Ge4SSe2Te [C2/m] | PET-OMAD-S (machine-learned potential) | minimum optical phonon frequency ω_min at the Γ point (imaginary modes negative) -94.39 cm⁻¹
trigonal MoVN [P3m1], with the lattice vectors of TiVN | LDA | electronic DOS in a window of about ±0.2 eV centered on the Fermi energy 0.719 states/eV per atom | mean magnitude of the group velocity on the Fermi surface 4.844 10⁵ m/s
monoclinic NaAlTe2 [C2] | rSCAN (remark: doubtful: it includes the strain energy of another functional's geometry) | formation energy per atom -0.79 eV per atom
rhombohedral RbNa2YCl6 [R3] | PET-OMAD-S (machine-learned potential) | minimum optical phonon frequency ω_min at the Γ point (imaginary modes negative) 47.10 cm⁻¹
ZrPtSSe3 [P3m1] | HISS+SOC | calculated minimum direct energy gap 1.532 eV
RhPt2Sn [P4/mmm] | GGA-PBEsol | minimum optical phonon frequency ω_min at the Γ point (imaginary modes negative) 100.9 cm⁻¹
monoclinic YTl2BiSe3S [Pm] | HSE (remark: doubtful: it includes the strain energy of another functional's geometry) | ΔE_mix vs. P2/m YTl2BiS4 and P2/m YTl2BiSe4 -2.901 meV atom⁻¹
trigonal GeAlSbSe [P3m1] | LDA (remark: without LO-TO splitting) | top zone-centre optical mode 388 cm⁻¹
rhombohedral Ga4AlN2As3 [R3m], with the lattice vectors of Ga4AlN2P3 | PET-MAD-S 1.6 (machine-learned potential) | minimum optical phonon frequency ω_min at the Γ point (imaginary modes negative) 40.44 cm⁻¹
Y2CN2O2 [P-3m1] | B3LYP | calculated minimum direct energy gap 5.559 eV
trigonal BaTa2O6 [P-31m], biaxial ε∥ = -1.5%, (11-20) plane | GGA-PBEsol (remark: without LO-TO splitting) | top zone-centre optical mode 764 cm⁻¹
brownmillerite Sr2In2O5 [Ima2], (100) in-plane biaxial strain of +2.4%, no out-of-plane cell relaxation | r²SCAN | calculated minimum direct energy gap 1.428 eV